DFT results

We ran r2SCAN+rVV10 on the (101) surface of Pr3RhTe4 (space group I-42d) and found that its surface formation energy is 0.88 J/m².